DFT results

tetragonal AgCuGa₄Ni₆ (I4/mmm) | r²SCAN+rVV10 | DOS near EF (about ±0.4 eV) 0.480 states/eV per atom
monoclinic Co₂CuIr₂Ru₂ (Pm), in the Co₂Ni₂CuRu₂ lattice | r2SCAN | DOS near EF (about ±0.4 eV) 0.909 states/eV per atom | spin polarisation near the Fermi level -16.44 % | highest spin moment of any atom 1.998 μ_B